SevenNet-0 (machine-learned potential) run on InBa in P-1 finished: volume = 39.6 Å³ per atom
DFT (r2SCAN) run on IrCo3 in Immm finished: volume = 12.2 Å³ per atom
DFT (r2SCAN) run on Ta5Ti2 in R-3m, +2% [11-20] uniaxial strain finished: volume = 17.9 Å³ per atom
DFT (PBEsol) run on Ti2HfBa3O9 in Amm2 finished: volume = 13.3 Å³ per atom